Ca2 Ga1 Ir1 Ru1 Si1 (Pmm2) by rev-vdW-DF2 → electronic DOS in a window of about ±0.4 eV centered on the Fermi energy 0.373 states/eV per atom
platinum germanide PtGe2 (Fm-3m) by DFT-HSE06 (remark: doubtful) → electronic DOS in a window of about ±0.4 eV centered on the Fermi energy 0.298 states/eV per atom
Hf1 Pt1 S2 Te4 Zr1 (Cm) by LAK → electronic DOS in a window of about ±0.4 eV centered on the Fermi energy 0.311 states/eV per atom
Zr8AgAuIn2 (C2/m), +3% biaxial strain in the (001) plane by DFT-HSE06 → electronic DOS in a window of about ±0.4 eV centered on the Fermi energy 0.815 states/eV per atom, average of the two in-plane principal stresses (tension taken as positive) -0.794 GPa
Y8Ru2CoNi intermetallic (P422) by DFT (LDA) → electronic DOS in a window of about ±0.4 eV centered on the Fermi energy 1.064 states/eV per atom, alloy formation enthalpy from the I422 parent compounds Y4RuCo and Y4RuNi -0.519 meV per atom
Al2 C1 La6 O1 (Fm-3m) by DFT (LDA) → electronic DOS in a window of about ±0.4 eV centered on the Fermi energy 0.607 states/eV per atom, Hill shear modulus 42.26 GPa, Hill Young's modulus EH 106.0 GPa, highest phonon frequency at q = 0 for the cell used in the calculation 405.1 cm⁻¹, Hill-averaged Poisson ratio 0.254, longitudinal wave speed cL in a polycrystal 4.614 km s⁻¹
Sc6Pt4AlGa (C2/m) by AM05 → electronic DOS in a window of about ±0.4 eV centered on the Fermi energy 0.609 states/eV per atom
SnGe3Te4 (P3m1) by vdW-DF3-opt2 → electronic DOS in a window of about ±0.4 eV centered on the Fermi energy 0.146 states/eV per atom, alloy formation enthalpy from the P3m1 parent compounds GeTe and SnTe 6.337 meV per atom